Simulation summary

Q: What does SevenNet-0 (machine-learned potential) give for CrS [P63/mmc] (remark: not the ground state)?
A: The elastic constant C44 is 46.03 GPa, the Poisson's ratio from the Hill-averaged bulk and shear moduli is 0.260, the polycrystalline longitudinal elastic wave velocity vl is 5.065 km/s, the S-wave velocity of the polycrystalline material is 2.885 km/s and the Debye temperature ΘD from the average sound velocity is 390.6 K.

Q: What does r²SCAN-L give for Hf2Zr2C2SeS [P-6m2] (P-6m2 order with 37% unlike pairs)?
A: The near-Fermi-level density of states (DOS, window half-width ≈ 0.4 eV) is 0.224 states/eV per atom.

Task: estimate the WC result for BaFeLaO6Sr [F-43m] (remark: not the ground state).
Answer: total magnetic moment per atom 0.30 μ_B/atom

Q: What does SevenNet-0 (machine-learned potential) give for O4ScY [Cm]?
A: The softest optical mode frequency at q = 0 (negative if unstable) is 136.3 1/cm.